r2SCAN+rVV10 run on (2×1)-reconstructed Si(100) surface with each dimer atom capped by a single H, band of the Si-H stretch of SiH bonded to three Si (4 modes per cell) at the reacting site before the step Si-H* + SiCl4 → Si-SiCl3* + HCl, 1.2 nm² cell finished: harmonic wavenumber of the lowest mode in the band = 2155 cm^-1, highest harmonic frequency in the band = 2160 cm^-1
r2SCAN+rVV10 run on (0001) surface of GaN with three quarters of the outermost gallium atoms bonded to OH and the remainder to H2O, band of the bend of OH bonded to Ga (mixed with the wag of OH2 bonded to Ga; the higher in wavenumber of 2 such; 7 modes per cell), 1.0 nm² cell (remark: the slab has an unscreened polarization field) finished: harmonic wavenumber of the lowest mode in the band = 895 cm^-1, highest harmonic frequency in the band = 994 cm^-1
r2SCAN+rVV10 run on surface-hydroxylated α-Al2O3(0001) with bridge-bonded OH at an areal density of 15.3 nm⁻², band of the bend of OH bonded to two Al (3 modes per cell) at the reacting site after the step O-H* + SiCl4 → O-SiCl3* + HCl, 1.4 nm² cell (remark: such values missed their lab check in r2SCAN+rVV10; the product may have lower forms; less sure, as it couples to atoms that were held) finished: harmonic wavenumber of the lowest mode in the band = 853 cm^-1, highest harmonic frequency in the band = 874 cm^-1, harmonic vibrational frequency for an electric field normal to the surface = 867 cm^-1, band position (harmonic, electric vector parallel to the surface) = 859 cm^-1
r2SCAN+rVV10 run on amorphous InGaZnO4 with 6.9 OH/nm², band of the torsion of OH bonded to Ga (mixed with the bend of OH bonded to two Zn; 2 modes per cell), 1.2 nm² cell (remark: such values missed their lab check in r2SCAN+rVV10; one small patch, and a learned potential made the glass) finished: harmonic wavenumber of the lowest mode in the band = 512 cm^-1, highest harmonic frequency in the band = 521 cm^-1, harmonic vibrational frequency for an electric field normal to the surface = 514 cm^-1, band position (harmonic, electric vector parallel to the surface) = 519 cm^-1